Simulation summary

RPBE//rev-vdW-DF2 run on Ru(10-15) with adsorbed CHCHCCH (remark: the same calculation in rev-vdW-DF2 missed its lab check) finished: ΔEf [CH4(g)/H2(g) reference] = 4.79 eV
RPBE//rev-vdW-DF2 run on Mo(110) with adsorbed CHCHCHCHCHO (remark: the same calculation in rev-vdW-DF2 missed its lab check) finished: reaction energy to form it from the gases CH4, H2O and H2 = 5.20 eV
r2SCAN+rVV10//rev-vdW-DF2 run on CCHCO adsorbed on Rh(211) (remark: the same calculation in rev-vdW-DF2 missed its lab check; the slab's lower magnetic state isn't used) finished: reaction energy to form it from the gases CH4, H2O and H2 = 3.47 eV
DD-PBE0 run on interstitially incorporated H2 molecule in underdense amorphous InGaZnO4 (density 4.75 g cm⁻³), averaged over sites adjacent to voids, EF at the CBM, relative to H2 gas (remark: a learned potential made the glass; not checked against measurements) finished: defect formation energy (DFE) for q = 0, H2 in molecular form = -0.09 eV